First-principles data

Task: estimate the ωB97X-D3(BJ) result for gaseous SeMe(CF3)⁺ (doublet, cation of: methyl(trifluoromethyl)selenium).
Answer: length of the shortest bond between central Se and ligand C 1.911 Å, center-to-ligand d_max(Se–C) 2.028 Å and carbon–selenium–carbon angle 97 °